According to scalar-relativistic r2SCAN, an isolated pair of neutral Si and Cd atoms (lowest electronic state found, spin-unrestricted) has a total spin squared ⟨S²⟩ at an interatomic distance of 1.1 Å of 2.01, a total spin squared ⟨S²⟩ at an interatomic distance of 1.2 Å of 2.01, a total spin squared ⟨S²⟩ at an interatomic distance of 1.3 Å of 2.01, a total spin squared ⟨S²⟩ at an interatomic distance of 1.4 Å of 2.01, a total spin squared ⟨S²⟩ at an interatomic distance of 1.5 Å of 2.01 and a total spin squared ⟨S²⟩ at an interatomic distance of 1.6 Å of 2.01.
At the scalar-relativistic r2SCAN level, an isolated Br⁰–Os⁰ atom pair (unrestricted formalism, lowest electronic state obtained) shows a total spin squared ⟨S²⟩ at an interatomic distance of 0.8 Å of 0.75, a total spin squared ⟨S²⟩ at an interatomic distance of 0.9 Å of 0.75, a total spin squared ⟨S²⟩ at an interatomic distance of 1 Å of 3.76, a total spin squared ⟨S²⟩ at an interatomic distance of 1.1 Å of 0.76, a total spin squared ⟨S²⟩ at an interatomic distance of 1.2 Å of 0.76 and a total spin squared ⟨S²⟩ at an interatomic distance of 1.3 Å of 0.76.
At the scalar-relativistic r2SCAN level, an isolated pair of neutral B and Cl atoms (lowest electronic state found, spin-unrestricted) shows a total spin squared ⟨S²⟩ at an interatomic distance of 0.7 Å of 2.01, a total spin squared ⟨S²⟩ at an interatomic distance of 0.8 Å of 0.00, a total spin squared ⟨S²⟩ at an interatomic distance of 0.9 Å of 0.00, a total spin squared ⟨S²⟩ at an interatomic distance of 1 Å of 0.00, a total spin squared ⟨S²⟩ at an interatomic distance of 1.1 Å of 0.00 and a total spin squared ⟨S²⟩ at an interatomic distance of 1.2 Å of 0.00.
According to scalar-relativistic r2SCAN, an isolated F⁰–Cl⁰ atom pair (unrestricted formalism, lowest electronic state obtained) has a total spin squared ⟨S²⟩ at an interatomic distance of 1.4 Å of 0.00 and a total spin squared ⟨S²⟩ at an interatomic distance of 1.5 Å of 0.00.